Computed values

| compound | symmetry | case | theory | frequency below which heat is carried in 100 nm grains (50%) [cm-1] | frequency below which heat is carried in 100 nm grains (90%) [cm-1] |
|---|---|---|---|---|---|
| Sn1 Sr2 | Pnma, #62 | at 600 K | DFT (r2SCAN) | 37 | 92 |
| As1 O1 Sb1 Sr4 | I4mm, #107 | at 600 K | r2SCAN+rVV10 | 53 | 223 |
| LiPbP3O9 | P-1 | at 300 K | DFT (r2SCAN) | 52 | 522 |
| Ba1 Li1 P1 | P63/mmc, #194 | at 300 K | r2SCAN+rVV10 | 58 | 185 |
| B1 O9 Pr3 W1 | P63, #173 | at 300 K | DFT (r2SCAN) | 54 | 181 |
| Bi3ScS6 | R-3 | at 300 K | r2SCAN+rVV10 | 30 | 120 |
| Cu3 O6 Pt1 | R3, #146 | at 600 K | DFT (r2SCAN) | 83 | 208 |
| Ge1 Ru1 S1 | Pmn21, #31 | at 600 K | DFT (r2SCAN) | 90 | 134 |
| Cr2 S2 Se2 Zn1 | F-43m, #216 | at 600 K | DFT (r2SCAN) | 62 | 127 |
| Ba2 Br1 Cu1 O2 | R-3m, #166 | at 300 K | r2SCAN+rVV10 | 56 | 95 |
| Mg3ZnV8O16 | C2 | at 300 K | r2SCAN+U | 101 | 226 |
| Lu1 Rb2 S4 Sc1 | P-3m1, #164 | at 300 K | r2SCAN+rVV10 | 75 | 207 |